Crystal	System	Method	Remark	Valence band edge E_v relative to the vacuum above the top surface [eV]	CBM vs. vacuum (top surface) [eV]
parallel bilayer HfSe2 with AbC BcA stacking	anion positions in capital letters, lowest atomic plane first	optB86b-vdW	not checked against measurements	-5.580	-5.222